When the barium magnesium selenide BaMg3Se4 [Pm-3m, no. 221] is calculated with r2SCAN meta-GGA (remark: doubtful: the cell and its end members may not have kept one structure), the E_mix (ref. MgSe and BaSe, both Fm-3m) is 318.9 meV/atom.